Computed values

HSE06 on r2SCAN geometries predicts that Zn2SnO4 (P4122) with Ta at 3.1×10²¹ cm⁻³ on 12.5% of Zn sites (periodic array of neutral dopants, site beside 6 O, at the undoped r2SCAN lattice, site symmetry 1, no spin-orbit coupling) (remark: not checked against measurements) has a mean energy of the minority-spin Ta d level in the conduction band relative to the VBM of 6.61 eV, a minority-spin Ta d resonant band minimum in the conduction band relative to the VBM of 5.86 eV, an upper band edge of the Ta d level (minority spin) in the CB above the VB edge of 7.34 eV, an occupancy of the minority-spin Ta d level in the conduction band of 0.0 % and a Ta projection of the minority-spin Ta d-like band in the CB of 46 %.